Task: estimate the LAK on r2SCAN geometries result for an O atom (bonded to 1 In and 3 Ga at 1.92 to 2.54 Å) in a-InGaZnO4 (cooling rate 270 K/ps) (non-defective cell, melt-quench realization 4) (remark: such values missed their lab check; a learned potential made the glass).
Answer: ¹⁷O quadrupolar coupling constant C_Q 2.19 MHz